Computed values

magnesia (MgO), Li(Mg)–Li(Mg) pair, charge 0, spin 1, about D2h symmetry, nucleus: Mg with 6 O at 2.07 to 2.12 Å, 2.12 Å from the atom with the most spin, mean of 4 alike by hybrid DFT (HSE06) (remark: HSE06, which gave the structure, may spread the hole too far; the isotropic part lacks core polarization) -> isotropic hyperfine constant a(²⁵Mg) 1.19 MHz, axial component b of the ²⁵Mg hyperfine tensor (A_∥ = A_iso + 2b) -0.11 MHz